Computed values

| formula | space group | case | functional | remark | result |
|---|---|---|---|---|---|
| Cu(100) (clean surface) | - | ordered monolayer of the amine C8H19N (R-NH2 → RNH2*, R = octyl), Γ = 4.51 molecules nm⁻², 2/cell | rev-vdW-DF2 | not checked against measurements | work function of the uncoated surface 4.81 eV |
| 8-formula-unit anatase TiO2 cell containing 1 substitutional In_Ti and 1 interstitial Li_i | - | most stable of the configurations tested, unstressed, monoclinic Cm | r²SCAN+rVV10 | not checked against measurements | calculated band gap 2.37 eV |
| electron-impact dissociative attachment of NiOBr gas forming NiBr and O⁻ | - | - | r²SCAN-D4//ωB97X-D3(BJ) | not checked against measurements | thermochemical threshold energy at 0 K 2.69 eV |
| Si-rich a-SiN:H with 13 at.% H (Si52N56H16 model) | - | reaction Si-N + H2O → Si-OH + H-N of one molecule with one Si-N bond, cleavage of one typical 1.75 Å bond between the attacked Si (bonded to 1 H, 3 N) and N (bonded to 3 Si, at 108° and 125° to the cleaved bond) | PBE0-D3(BJ) on r²SCAN+rVV10 geometries | the glass is a bond-switching model | calculated gap of the cell at Γ (before the molecule comes) 3.99 eV; calculated gap of the cell at Γ (with the molecule beside it, before it reacts) 3.97 eV |
| rutile TiO2 | P4_2/mnm | Ti-site Ga (Ga_Ti), charge 0, spin 1/2, about C1 symmetry, nucleus: Ga with 6 O at 1.93 to 2.04 Å, part of the defect, 2.04 Å from the atom with the most spin | PBEsol on HSE06 geometries | - | quadrupole coupling eQVzz/h of ⁶⁹Ga -8.33 MHz; net spin on the atom (in its Voronoi cell) -0.005 electrons |
| (benzene)(1,3-cyclohexadiene)ruthenium adsorbed on bare α-MoO3(010) | - | molecular adsorption, coverage 0.77 nm⁻² | RPBE-D3//r²SCAN+rVV10 | not checked against measurements; the gap nearly closes, so it's sensitive to the cell and method | adsorption energy (negative if bound) -1.07 eV |
| H_i in amorphous In2O3 | - | structure 5, 180 atoms per cell, EF = EC, μ = ½E(H2) | HSE06 hybrid DFT | a learned potential made the glass; not checked against measurements | formation energy at the most stable site (charge +1) -1.70 eV; formation energy at the most stable site (charge -1, counting only the hydride at -1) 1.07 eV; formation energy at the most stable site (charge -1, as a hydroxyl beside two trapped electrons) 0.30 eV |
| gaseous HfCl4(NCMe) | - | name: (acetonitrile)tetrachlorohafnium | ωB97M-V//ωB97X-D3(BJ) | - | root-mean-square radius of the extra electron's orbital in the relaxed anion 2.0 Å |
| wurtzite AlN with Gd on 16.7% of the cation sites | - | (0001) film at 0% biaxial strain, one quasi-random Al40Gd8N48 cell, uniform polarization reversal through the layered hexagonal structure | DFT-LDA | the same calculation in r2SCAN+rVV10 missed its lab check; real films switch at far lower fields | intrinsic coercive field from the path's steepest slope (forward) 33.7 MV/cm; intrinsic coercive field from the path's steepest slope (backward) 33.0 MV/cm |
| GeS2 (amorphous) | - | one He atom, single-cell bottleneck, center-to-nearest-atom distance 2.71 Å in the pristine glass, closest approach 2.75 Å between He and S | r²SCAN+rVV10 | not checked against measurements; a learned potential made the glass | barrier to permeation (highest point of the easiest path through the glass, relative to the free gas) 0.14 eV; barrier to diffusion (highest point of the easiest path through the glass, relative to the lowest site) 0.17 eV; zero-point correction to the barrier to permeation 0.03 eV |
| ordered Hf0.5Zr0.5O2 | Pc | interstitial Na (Na_i) diffusion, an ordered alloy, path: the lowest for long-range travel along one line, charge +1 | r2SCAN meta-GGA | a rival form or path lies close; not checked against measurements | migration barrier at a hydrostatic volume change of -1.5% 2.300 eV; migration barrier at a hydrostatic volume change of +1.5% 2.123 eV; migration barrier at -2% biaxial strain in the (001) plane 2.501 eV; migration barrier at +2% biaxial strain in the (001) plane 1.921 eV; migration barrier at -1% strain under uniaxial stress along [100] 2.323 eV; migration barrier at +1% strain under uniaxial stress along [100] 2.105 eV |
| wurtzite GaN with Zn on 8.33% of the cation sites and Ti on 8.33% of the cation sites | - | (0001) film at +2% biaxial strain, one quasi-random Ga40Zn4Ti4N48 cell | r2SCAN meta-GGA | not checked against measurements | longitudinal sound speed along c at open circuit 7.54 km/s |
| CH3I adsorbed on Ir(111) | - | - | r²SCAN+rVV10//rev-vdW-DF2 | the same calculation in rev-vdW-DF2 missed its lab check on binding energies | harmonic free energy of adsorption at 10 Pa (200 °C) -0.11 eV; harmonic free energy of adsorption at 10 Pa (300 °C) 0.11 eV; harmonic free energy of adsorption at 10 Pa (400 °C) 0.34 eV |
| initially clean m-HfO2(-111) with an adsorbed HF density of 5.3 × 10¹⁴ cm⁻² | - | 1.31 nm² slab cell | r²SCAN+rVV10 | a rebuilt layer, which a real surface needn't reach | mean Bader charge before the modification (surface Hf bonded to 1 F of the added atoms) 2.69 e; mean Bader charge after the modification (surface Hf bonded to 1 F of the added atoms) 2.74 e; mean length of the intact back bonds to O before the modification (surface Hf bonded to 1 F of the added atoms) 2.153 Å; mean length of the intact back bonds to O after the modification (surface Hf bonded to 1 F of the added atoms) 2.139 Å |
| gas-phase reaction AsH2(SMe) → AsH + MeSH | - | - | transition-state theory on CCSD(T)//PBE0-D3(BJ) | not checked against measurements; the products need a change of spin | log10 of the high-pressure rate constant in s⁻¹ (200 °C) -6.3; log10 of the high-pressure rate constant in s⁻¹ (300 °C) -2.8; log10 of the high-pressure rate constant in s⁻¹ (400 °C) -0.3 |
| reaction Ti(C6H6)2(g) + AlH3(N(CH3)3)(g) → TiAl(s) + 11/6 C6H6(g) + N(CH3)3(g) + CH4(g) | - | - | rev-vdW-DF2 | this method missed its lab check, putting depositions too far uphill | electronic reaction energy -1.75 eV; reaction free energy with each gas at 1 bar (200 °C) -2.73 eV; reaction free energy with each gas at 1 bar (300 °C) -2.97 eV; reaction free energy with each gas at 1 bar (400 °C) -3.21 eV |